Calculated properties

tetragonal (P4mm) BaTiO<sub>3</sub>(001) sandwiched between short-circuited Pt(001) electrodes, 21 cation planes thick, ending in BaO, fcc Pt strained to fit the film, abrupt single-domain model, at the interface that the polarization points away from by r2SCAN+rVV10 (remark: not checked against measurements) → number of contacts from film O to electrode Pt, normalized by interface area 6.4 per nm², length of the shortest contact between oxygen in the film and platinum in the electrode 2.09 Å, average O(film)–Pt(electrode) contact distance 2.09 Å, number of contacts from film Ba to electrode Pt, normalized by interface area 31.8 per nm², length of the shortest contact between barium in the film and platinum in the electrode 2.89 Å, average Ba(film)–Pt(electrode) contact distance 3.55 Å